crystal; symmetry; system; method; remark; substitution energy E_sub [eV]
Bi2Sb2S3Te3; -; Cd dopant on a Bi site in a sheet, 1 in 4; PET-OMat-S (machine-learned potential); -; -0.10
Fe3Ni; No. 139; Cu dopant on a Fe site (site 1 of 2), 1 in 27; DFT (r2SCAN); -; 0.32
c-BN; -; Fe dopant on a B site, 1 in 27; hybrid DFT (HSE06); -; 7.01
Zn5S2Te3; No. 119; Ga dopant on a Zn site (next to 4 S), 1 in 15; DFT (r2SCAN); -; 1.58
MoCuAl4; No. 123; vanadium dopant on a Mo site, 1 in 4; MACE-MPA-0 (machine-learned potential); doubtful: it relaxed to a cell whose proportions differ from the given one's by over 8%; 0.20
delafossite AgAlO2; No. 166; Sb dopant on an Al site, 1 in 16; hybrid DFT (HSE06); doubtful: it includes the strain energy of another functional's geometry; 7.61
Fe2AlGe; No. 225; Sb dopant on a Ge site, 1 in 8; r2SCAN+rVV10; -; 0.88
Sr2Ni4SnAs3; P-4m2; Bi substituting for Sn, 1 in 4; DFT (r2SCAN); -; 0.59
CaPt4Au8; No. 12; Ag dopant on an Au site (next to 6 Au and 4 Pt), 1 in 16; DFT (PBEsol); -; 0.06
PdAg3; No. 194; Zn dopant on an Ag site, 1 in 18; hybrid DFT (HSE06); -; -0.68
Pd2Si; No. 157; Ga dopant on a Si site (site 2 of 2), 1 in 9; optB86b-vdW; doubtful: it includes the strain energy of another functional's geometry; 0.05
NbIr; No. 51; Au dopant on a Nb site (site 2 of 2), 1 in 12; hybrid DFT (HSE06); -; 1.30
Ba4Ir2O9; No. 164; S dopant on an O site (5-fold site), 1 in 18; MACE-MPA-0 (machine-learned potential); -; 1.50
K2NiF4-type Ba2ZrO4; -; Pb dopant on a Zr site, 1 in 5; DFT (PBEsol); -; 7.74
TiSiC2; No. 186; Sb dopant on a Si site, 1 in 8; AM05; doubtful: it includes the strain energy of another functional's geometry; 2.79
Al; No. 157; In on a lattice site (site 1 of 4), 1 in 54; DFT (PBEsol); -; 0.69
karrooite (MgTi2O5); No. 63; Se dopant on an O site (next to 1 Mg and 3 Ti), 1 in 30; DFT-LDA; doubtful: it includes the strain energy of another functional's geometry; 6.35
PbZrO3; Imma; Sc substituting for Zr, 1 in 6; r2SCAN+rVV10; -; 2.15
SnS2; No. 166; Ti dopant on a Sn site (site 1 of 2), 1 in 12; r2SCAN+rVV10; -; -2.29
Sn3PtS5Te3; No. 8; In dopant on a Sn site (site 1 of 3), 1 in 6; PET-OMAD-S (machine-learned potential); doubtful: it includes the strain energy of another functional's geometry; 0.04
fct CoPt; -; Be dopant on a Co site, 1 in 16; hybrid DFT (HSE06); doubtful: it includes the strain energy of another functional's geometry; -0.61
La2Pd3AuSb4; C222; As substituting for Sb (site 2 of 3), 1 in 12; DFT (PBEsol); -; -0.15
Mg3IrO6; No. 148; Os dopant on an Ir site (site 2 of 2), 1 in 4; DFT (PBEsol); not the ground state; -1.95
InGaAl2N4; No. 121; Mg dopant on an Al site, 1 in 8; r2SCAN+D3(BJ); -; 3.18